First-principles data

r2SCAN meta-GGA predicts that BiInSb2O6 (Pc, #7) (remark: doubtful: the cell and its end members may not have kept one structure) has an alloy formation enthalpy from the Pna21 parent compounds BiSbO3 and InSbO3 of 23.80 meV per atom.